First-principles data

Q: What does r2SCAN give for Au5Ga [P21/m]?
A: The computed Eg (with SOC) is 0.00 eV.